r2SCAN run on Ag in the Σ5 (001) twist grain boundary of FCC Ir, energetically preferred site, 0.74 nm² of boundary area per solute atom finished: minimum Ag-Ir distance from the solute = 2.80 Å, Ag solute charge from Bader analysis = 0.22 e, volume of the Voronoi polyhedron around the Ag solute = 16.5 Å3